Within r2SCAN-D4//PBE0-D3(BJ), gaseous ScCl (remark: a ground state's spin is unsure) is found to have a singlet–triplet splitting, ET − ES of -7.5 kJ mol⁻¹. Within ωB97M-V//PBE0-D3(BJ), gaseous RhCl3 (remark: a ground state's spin is unsure) is found to have an energy of the triplet relative to the singlet of 3.1 kJ/mol and an energy of the quintet relative to the singlet of 36.1 kJ/mol.